Simulation summary

[LDA] InGaSb2 (P3m1): ΔEf = -0.09 eV per atom
[LDA] VMo3C2 (Pc) (remark: doubtful: it includes the strain energy of another functional's geometry): ΔEf = -0.27 eV per atom
[LDA] WMo3Te8 (Pmm2) (remark: doubtful: it includes the strain energy of another functional's geometry): ΔEf = -0.23 eV per atom
[PBE] Fe4SbP10 (R3m): ΔEf = 0.02 eV per atom